Simulation summary

With r2SCAN+rVV10, we obtain for Ba4PdAu (C2/c, monoclinic) an exfoliation energy per unit area of 36.7 meV/Å², an energy of exfoliation of 185 meV per atom, a N(EF) of the monolayer of 0.79 per eV per atom, a monolayer WF of 2.39 eV and a layer thickness z_max − z_min from atomic coordinates of 6.83 Å.
Calculations on Ca3Te2 (R-3m, rhombohedral) with r2SCAN+rVV10 yield an exfoliation energy per unit area of 82.6 meV/Å², an energy of exfoliation of 275 meV per atom, an exfoliation energy from a more stable stacking of 84.7 meV/Å², a N(EF) of the monolayer of 0.68 per eV per atom and a monolayer WF of 3.72 eV.
With r2SCAN+rVV10, we obtain for C16H6CoN10 (P21/c) an exfoliation energy per unit area of 14.2 meV/Å², an energy of exfoliation of 26 meV per atom, a monolayer IP of 4.86 eV and a depth of the monolayer conduction band minimum below the vacuum level of 3.56 eV.
Calculations on MoCl3 (C2/m, monoclinic) with r2SCAN+U+rVV10 yield an exfoliation energy per unit area of 12.8 meV/Å², an energy of exfoliation of 53 meV per atom, a monolayer IP of 7.55 eV and a depth of the monolayer conduction band minimum below the vacuum level of 3.61 eV.
Calculations on EuV2O2F8 (P-1) with r2SCAN+rVV10 yield an exfoliation energy per unit area of 17.3 meV/Å², an energy of exfoliation of 34 meV per atom, a N(EF) of the monolayer of 0.71 per eV per atom and a monolayer WF of 6.67 eV.
With r2SCAN+rVV10, we obtain for Sr2NiGe (R3m) an exfoliation energy per unit area of 44.0 meV/Å², an energy of exfoliation of 168 meV per atom, a monolayer WF of 2.86 eV, a layer thickness z_max − z_min from atomic coordinates of 3.82 Å and a single-layer strain on separation from the parent crystal of 2.0 %.
With r2SCAN+rVV10, we obtain for RhSe (Cmcm, orthorhombic) an exfoliation energy per unit area of 27.1 meV/Å², an energy of exfoliation of 102 meV per atom, an exfoliation energy from a more stable stacking of 33.3 meV/Å², a N(EF) of the monolayer of 0.89 per eV per atom and a monolayer WF of 4.13 eV.
With r2SCAN+rVV10, we obtain for Fe2Ga2S5 (P-3m1) an exfoliation energy per unit area of 17.0 meV/Å², an energy of exfoliation of 21 meV per atom, a monolayer IP of 4.27 eV and a depth of the monolayer conduction band minimum below the vacuum level of 3.79 eV.
With r2SCAN+rVV10, we obtain for Sr6IrPt (Amm2, orthorhombic) an exfoliation energy per unit area of 45.2 meV/Å², an energy of exfoliation of 238 meV per atom, a N(EF) of the monolayer of 0.30 per eV per atom, a monolayer WF of 2.79 eV and a layer thickness z_max − z_min from atomic coordinates of 4.60 Å.
With r2SCAN+rVV10, we obtain for MgSb2F12 (P-1, triclinic) an exfoliation energy per unit area of 17.9 meV/Å², an energy of exfoliation of 28 meV per atom and a monolayer IP of 11.23 eV.
With r2SCAN+rVV10, we obtain for As2O3 (P21, monoclinic) (layer: kind 2 of 2) an exfoliation energy per unit area of 17.6 meV/Å², an energy of exfoliation of 64 meV per atom, a monolayer IP of 6.31 eV and a depth of the monolayer conduction band minimum below the vacuum level of 1.93 eV.
With r2SCAN+rVV10, we obtain for EuO(NO3) (Aem2) an exfoliation energy per unit area of 18.2 meV/Å², an energy of exfoliation of 24 meV per atom, a monolayer IP of 7.33 eV, a depth of the monolayer conduction band minimum below the vacuum level of 7.22 eV and a M_tot (monolayer) of 6 μB per formula unit.
Calculations on Sr2NiPt (R3m, rhombohedral) with r2SCAN+rVV10 yield an exfoliation energy per unit area of 46.9 meV/Å², an energy of exfoliation of 181 meV per atom, a N(EF) of the monolayer of 0.36 per eV per atom, a monolayer WF of 2.95 eV and a M_tot (monolayer) of 1.17 μB per formula unit.
With r2SCAN+rVV10, we obtain for RbAl(NH2)4 (P4/n, tetragonal) an exfoliation energy per unit area of 18.9 meV/Å², an energy of exfoliation of 35 meV per atom, a monolayer IP of 4.43 eV and a depth of the monolayer conduction band minimum below the vacuum level of 0.79 eV.
Calculations on Cu2WTe4 (I-42m) with r2SCAN+rVV10 yield an exfoliation energy per unit area of 23.3 meV/Å², an energy of exfoliation of 109 meV per atom and a monolayer IP of 4.76 eV.
Calculations on Na2S·5H2O (Cmcm, orthorhombic) with r2SCAN+rVV10 yield an exfoliation energy per unit area of 56.5 meV/Å², an energy of exfoliation of 86 meV per atom, an interlayer binding energy without relaxation of the isolated layer of 77.0 meV/Å² and a monolayer IP of 4.25 eV.